compound; space group; system; functional; remark; defect-induced change in the 1s binding energy of one oxygen atom 3.8 Å from the center of the defect (initial-state model, relative to the perfect crystal) [eV]
monoclinic InGaZnO4 (IGZO); P2/m; Al–Sn defect pair (AlGa–SnIn), Ga and Zn ordered in rows, charge +1, on the In site with 6 O at 2.17 to 2.23 Å; r2SCAN meta-GGA; such values missed their lab check; 0.60